Calculated properties

compound & symmetry & theory & min. optical phonon freq. at Γ (imag. as negative) [1/cm] & total EPC strength λ & electronic MFP λe (T = 300 K) [nm] \\
\hline
AsCu2 & Fm-3m, cubic & DFT (r2SCAN) & 128.6 & 0.446 & 8.341 \\